Formula; Space group; Case; Functional; LDA equilibrium volume [A^3/atom]; Energy of formation ΔEf (DFT-LDA) [eV/atom]; Maximum local magnetic moment (LDA) [μ_B]
La₅Ge₃; P6₃/mcm; compare: mixture; DFT-LDA; 28.22; -0.675; 0.00